Simulation summary

r2SCAN+rVV10 run on rhodium cobalt antimonide RhCo₃Sb₁₂ [R3̄, #148], Bi_Sb defect (next to 1 Co, 1 Rh and 2 Sb), 1 in every 24 substituted (remark: doubtful: it includes the strain energy of another functional's geometry) finished: substitutional energy = 0.44 eV
MACE-MPA-0 (machine-learned potential) run on LaAu2Ge2 [I4/mmm], Cu substituting for Au, 1 in 10 finished: substitutional energy = 0.07 eV
r2SCAN run on iridium tin selenide IrSnSe [P2₁/c, #14], In_Sn defect, 1 in every 12 substituted finished: substitutional energy = 0.66 eV
PET-OMAD-S (machine-learned potential) run on Sc2SbSe [Pnma], Sn substituting for Sb, 1 in 8 finished: substitutional energy = 0.66 eV
PET-OMat-S (machine-learned potential) run on intermetallic TiNbCo₄Al₂ [P4̄m2, #115], Ta_Nb defect, 1 in every 4 substituted finished: substitutional energy = -0.18 eV
r2SCAN+SOC run on Ti3Pt [Pm-3n], Al substituting for Ti, 1 in 24 finished: substitutional energy = -0.19 eV
PBEsol run on Y4AsP2Se [P2/m], S substituting for Se, 1 in 4 finished: substitutional energy = -0.42 eV
MS1 run on cadmium selenide [Fm3̄m, #225], Au_Cd defect, 1 in every 16 substituted (remark: doubtful: it includes the strain energy of another functional's geometry) finished: substitutional energy = 1.18 eV